First-principles data

formula  symmetry  case  theory  remark  electron effective mass [m_e]
rhombohedral LaSn2BiO6  R-3, no. 148  +1% [11-20] uniaxial strain  r2SCAN  -  0.83
monoclinic C16H6S6  C2/c, no. 15  -  rVV10  -  2.82
orthorhombic ordered SnSe0.5Te0.5  Pmn2_1, no. 31  +2.4% [100] uniaxial strain  rev-vdW-DF2  -  0.20
rhombohedral CsBiSSe  R3m, no. 160  +1.6% (0001) biaxial strain, out-of-plane dimension fixed  r2SCAN  -  0.23
rhombohedral ordered Mg0.375Hg0.625S  R3m, no. 160  at a pressure of 3 GPa  r2SCAN  -  0.11
orthorhombic AlAsO4  Cmcm, no. 63  -  AK13  -  0.55
Pb2Mg2SSe3  P4mm  at 4.5 GPa  GLLB-SC  -  0.36
C6N6O3  P21  at 2 GPa  rVV10  -  2.12
Ba3SnO4  Pmm2  -  PBEsol  -  0.48
SrCaZnP2  Cmc21  -  HLE17  -  0.39
monoclinic Mg2PbZnS4  Pm, no. 6  -  LDA  -  0.50
cubic SnS2  Fd-3m, no. 227  -  r2SCAN  -  0.42
P4SO6  P21/c  at 3 GPa  r2SCAN+D3(BJ)  -  1.17
MgCdSi2As4  I-4  -  M11-L  -  0.17
tetragonal Rb2GeClBr5  I4mm, no. 107  cell parameters taken from Cs2GeClBr5  PBEsol  -  0.39
orthorhombic ZnHfO3  Pnma, no. 62  -  r2SCAN  -  0.37
orthorhombic Al2Se3  Pna2_1, no. 33  -0.8% [100] uniaxial strain  r2SCAN  doubtful  0.43
orthorhombic Li3NbS2Se2  Cmm2, no. 35  -0.8% equibiaxial strain in (100)  SCAN  -  1.73
cubic Y2MnS4  Fd-3m, no. 227  -  mBEEF  -  0.32
tetragonal BaCrO4  I4_1/a, no. 88  uniaxially strained by -1.5% along [100], zero transverse strain  TM  -  3.59
Sr3Al2O6  R-3c  -  r2SCAN  -  0.45
monoclinic C6H9N3S2  P2_1, no. 4  +1.2% equibiaxial strain in (001)  r2SCAN-L  -  2.78
trigonal AlAsSiS  P3m1, no. 156  -0.5% equibiaxial strain in (0001)  rMGGAC  -  0.60
Mg2C3  Pnnm  -  AM05  -  0.46